According to r2SCAN, the (001) surface of tetragonal PbTiO3 (space group P4mm) (remark: may be polar) has a surface energy σ of 2.24 J m-2.

At the r2SCAN+rVV10 level, the (100) face of orthorhombic InIr₃Te₂S₃ (space group P2₁2₁2₁) shows a surface energy σ of 1.15 J m-2.

According to r2SCAN, the (101̄0) face of hexagonal Hf₂Ga₂N (space group P6₃/mmc) has a surface energy σ of 1.33 J m-2.

At the r2SCAN+rVV10 level, the (111) face of monoclinic Cu₂TeSe₂ (space group C2) shows a surface energy σ of 0.48 J m-2.

According to r2SCAN+rVV10, the (110) face of monoclinic Ag₂VO₃(OH) (space group P2₁) has a surface energy σ of 0.57 J m-2.

According to r2SCAN+U+rVV10, the (111) face of monoclinic CuNb₂O₆ (space group P2₁/c) has a surface energy σ of 1.07 J m-2.

At the r2SCAN level, the (001) face of tetragonal BeAlCrO₄ (space group P4₁22) (remark: may be polar) shows a surface energy σ of 2.12 J m-2.

At the r2SCAN level, the (001) face of monoclinic BaPbCo₂Fe₂F₁₂ (space group Cc) (remark: may be polar) shows a surface energy σ of 0.47 J m-2.

At the r2SCAN+rVV10 level, the (111) face of monoclinic BaTeSe (space group Cc) shows a surface energy σ of 0.37 J m-2.

According to r2SCAN, the (11-22) surface of Sc3HfOs8 (space group P3m1) has a surface energy σ of 2.73 J m-2.

At the r2SCAN+rVV10 level, the (201) face of cubic CaBr₂ (space group Pa3̄) shows a surface energy σ of 0.37 J m-2.

According to r2SCAN+rVV10, the (210) surface of ScTe2 (space group Pa-3) has a surface energy σ of 0.26 J m-2.

According to r2SCAN, the (103) face of orthorhombic LaTi₃NbN₅ (space group Pmmn) has a surface energy σ of 1.23 J m-2.

At the r2SCAN level, the (0001) face of rhombohedral Ti₄Fe₃Co (space group R3̄m) shows a surface energy σ of 2.58 J m-2.

According to r2SCAN, the (010) face of orthorhombic In₂AlN₃ (space group Cmc2₁) has a surface energy σ of 1.72 J m-2.

According to r2SCAN+U, the (100) surface of Lu3Fe5O12 (space group Ia-3d) has a surface energy σ of 1.34 J m-2.